First-principles data

When SnO2 (tetragonal, P42/mnm) is measured, the band gap is 3.54 eV (300 K). Calculations on anatase-type tin dioxide (space group I4₁/amd) with evGW0@r²SCAN yield a calculated VBM–CBM gap of 3.96 eV.
When MnB2 (P6/mmm) is measured, the band gap is 0 eV (a metal, no gap). With MN15-L, we obtain for AlB2-type MnB2 (space group P6/mmm) a calculated VBM–CBM gap of 0.00 eV.
Calculations on Al₄CdAs₄Se (space group R3m) with PBEsol yield a calculated VBM–CBM gap of 1.44 eV.
With TASK, we obtain for ZnSiPSb (space group Cc) (-0.75% biaxial strain in the (001) plane) a calculated VBM–CBM gap of 1.55 eV.
Calculations on SnNiCu (space group P4₂/mmc) with HSE06 yield a calculated VBM–CBM gap of 0.00 eV.
Calculations on PbSrS₂ (space group R-3m) with GLLB-SC yield a calculated VBM–CBM gap of 3.28 eV.
With M06-SX, we obtain for W₂SrBa₂O₉ (space group R-3m) a calculated VBM–CBM gap of 4.71 eV.
With r²SCAN, we obtain for Cu₂Ti (space group P6/mmm) a calculated VBM–CBM gap of 0.00 eV.